According to LDA, Hf4Cr2IrRh [P4/mmm] (remark: doubtful: it includes the strain energy of another functional's geometry) has a formation energy from the elements of -0.4 eV atom⁻¹.

According to HSE06, IrTa7 [#229] has a formation energy from the elements of -0.3 eV atom⁻¹.

At the TM level, BaCo3Cu2 [#191] shows a formation energy from the elements of 0.3 eV atom⁻¹.

At the HSE06 level, AgCl3Mg [#148] shows a formation energy from the elements of -1.4 eV atom⁻¹.

At the HSE06 level, AgAuSiTe4Zn [#82] shows a formation energy from the elements of -0.2 eV atom⁻¹.

At the r²SCAN+D4 level, C4H9Sb7 [#11] shows a formation energy from the elements of 0.3 eV atom⁻¹.

At the PBEsol level, Pb5SSe3Te [#107] shows a formation energy from the elements of -0.5 eV atom⁻¹.

At the TM level, Sn3Si5C6Ge2 [P3m1] (remark: doubtful: it includes the strain energy of another functional's geometry) shows a formation energy from the elements of 0.3 eV atom⁻¹.

At the HSE06+D3(BJ) level, Ga2SSb2Se5 [#164] (remark: doubtful: it includes the strain energy of another functional's geometry) shows a formation energy from the elements of -0.4 eV atom⁻¹.

According to rVV10, BaZn2 [#74] (remark: doubtful: it includes the strain energy of another functional's geometry) has a formation energy from the elements of -0.3 eV atom⁻¹.

At the vdW-DF3-opt2 level, Mg5SSe5Zn [#146] (remark: doubtful: it includes the strain energy of another functional's geometry) shows a formation energy from the elements of -1.2 eV atom⁻¹.

In the lab, O8P2Zn3 (phase not stated) shows a formation enthalpy of -2899.5 kJ/mol (298 K). According to r2SCAN, O8P2Zn3 [#2] has a formation energy from the elements of -2.1 eV atom⁻¹.

At the PBEsol level, CuSnSb2 [I-42d] shows a formation energy from the elements of 0.1 eV atom⁻¹.

At the r2SCAN level, SnTeSe [Pmn21] shows a formation energy from the elements of -0.1 eV atom⁻¹.

At the LDA level, B2FeW2 [#127] (remark: doubtful: it includes the strain energy of another functional's geometry) shows a formation energy from the elements of -0.4 eV atom⁻¹.

At the PBEsol level, Co2Fe3Ni6Pt [#6] shows a formation energy from the elements of 0.0 eV atom⁻¹.